Computed values

r2SCAN+rVV10 gives monoclinic HfIn2Se3 in C2/m a V/N of 26.4 A^3/atom.